Simulation summary

formula & case & theory & remark & binding constant expressed as log10 K at 25 °C \\
\hline
binding of the CH$_3$S⁻ anion to [Cu(H$_2$O)$_6$]²⁺ yielding [Cu(CH$_3$S)(H$_2$O)$_4$]⁺ + 2 H$_2$O in water & ligand, in any protonation state: methanethiolate & r2SCAN-D4/SMD//B3LYP-D4 with no outer waters & the same calculation in ωB97M-V/SMD missed its lab check; the method's mean absolute error on like measurements is 8.8 log units & 24.5 \\